formula & symmetry & case & theory & result \\
\hline
YNb₂O₅N & #1 & - & r²SCAN & volumetric mass density 5.55 g/cc; energy above the convex hull of competing phases 59 meV/atom; E_coh 6.91 eV atom⁻¹ \\
MgAu7Al2 & I4/mmm & (100) surface & r²SCAN & surface formation energy 1.0 J m-2 \\